Crystal, Case, Functional, Remark, Result
(21-33) twin boundary in hcp Os, -, RPBE, not checked against measurements, work of separation of the interface 4.83 J/m²
"amorphous mixed oxide of indium, gallium and zinc in the atomic proportions 1:1:2", "O atom (bonded to 3 In and 1 Ga; 3.31 Å from the defect) at an O vacancy holding two H (charge +2; as one H on metal and a hydroxyl; the missing O was bonded to 3 In and 1 Zn; nearest metals Zn at 1.9 Å, In at 2.0 Å, In at 2.3 Å, In at 2.9 Å and Zn at 3.7 Å)", DFT-r2SCAN, such values missed their lab check; a learned potential made the glass, ¹⁷O quadrupole coupling C_Q (eQV_zz/h) 2.05 MHz; quadrupolar asymmetry 0.48
gas-phase reaction Al(C2H5)2(dmap) → Al(CH3NCH2CH(CH3)O)(C2H5)2 + CH3, dmap: 1-dimethylamino-2-propoxide, a collision-limit estimate on ωB97M-V//PBE0-D3(BJ) with Lindemann falloff, not checked against measurements, "common logarithm of an upper bound to k in s⁻¹ at 300 °C, N₂ bath gas at 100 Pa -9.9"
α-cristobalite SiO₂(101) with a surface F concentration of 4.9 × 10¹⁴ atoms/cm², "etch step (*O)SiF3 + HCl(g) → *OH + SiClF3(g) (HCl breaking the last Si-O back bond; once the site has reacted with 2 HF), 1.63 nm² supercell", r2SCAN+rVV10, -, "highest occupied energy level of the slab relative to vacuum after the reaction step and removal of any gaseous product -9.11 eV; vacuum-aligned lowest unoccupied level of the product slab, free of gaseous products -2.33 eV; dipole moment change Δμz per cell (z pointing out of the surface, after minus before the step, any volatile product removed) -0.04 e Å"
"HCl adsorbed on fluorinated bixbyite Y2O3(111), with 3.1 bridging F per nm²", "coverage 0.52 per nm², intact", RPBE-D3//r2SCAN+rVV10, "not checked against measurements; at best metastable, as a reacted form is lower in r2SCAN+rVV10", "adsorption energy, defined as E(adsorbate/surface) − E(surface) − E(free adsorbate) -0.28 eV"
reaction H₂* → 2 H* on Al-terminated Al₃Ta(110), -, harmonic transition-state theory on RPBE//rev-vdW-DF2, -, "decadic logarithm of the forward rate coefficient in s⁻¹ at 200 °C -0.6; decadic logarithm of the forward rate coefficient in s⁻¹ at 300 °C 1.2; decadic logarithm of the forward rate coefficient in s⁻¹ at 400 °C 2.5; log10 of the site-normalized backward rate constant in s⁻¹ at unit coverages, 300 °C 6.5; log10 γ at 300 °C, γ = reaction probability per gas-surface collision -10.9"
third transition state in the aqueous cleavage of the Si-N bond of Si(NH2)F2-N(SiH3)2 (a cluster model of silicon nitride) by water, "3 further explicit waters, in pure water, associative path; at this point: Si-O forms", ωB97M-V/SMD//B3LYP-D4, -, WBI(Si–N_leaving) 0.68; IAO net charge q(Si) of the central atom 1.90 e; intrinsic atomic orbital (IAO) charge of the departing nitrogen -1.35 e; Si-O Wiberg bond order (forming bond) 0.06
gaseous Mo(cod)(CO)3, "name: tricarbonyl(1,5-cyclooctadiene)molybdenum", ωB97M-V without VV10//ωB97X-D3(BJ), not checked against measurements, orientationally averaged static electronic polarizability 27.3 Å^3